TaVO5 (P2/m) was studied in r2SCAN+rVV10 (remark: doubtful), where its hole effective mass m_h* harmonically averaged over directions equals 2.249 mₑ.
Within GGA-PBEsol, wurtzite MgSe (+3% biaxial strain parallel to (11-20)) is found to have an ε_⊥ (normal to the (11-20) plane) of -2.918 %.
Within GGA-PBEsol, Al2PAs (R3m) is found to have an effective mass of electrons of 0.31 mₑ.
Within SevenNet-l3i5 (machine-learned potential), NiAs-type MnSe (+3% equibiaxial strain in (0001), other strain components zero) is found to have a lowest Γ-point phonon frequency excluding acoustic modes (imaginary reported as negative) of 95.79 cm-1.
Si5C3Ge2 (R3m) was studied in PBE+D3, where its average DOS within approximately ±0.2 eV of the Fermi level equals 0.235 states/eV per atom.
Within WC, Ni2PtFe9 (P4/mmm) (at p = 15 GPa) is found to have an average DOS within approximately ±0.4 eV of the Fermi level of 1.203 states/eV per atom, a spin polarization around the Fermi energy of -25.73 % and a largest on-site spin moment of 2.460 μ_B.
Within PET-OMAD-S+D3(BJ) (machine-learned potential), HfSrSb2Te2 (P4mm) (-2.25% equibiaxial strain in (100), other strain components zero) is found to have a strain energy of 11.29 meV/atom and a ⟨σ_∥⟩ (tension positive) of -3.285 GPa.
ordered Sc0.5Ga0.5N (R-3m) (+1% biaxial strain parallel to (0001)) was studied in GGA-PBE, where its static relative permittivity equals 59.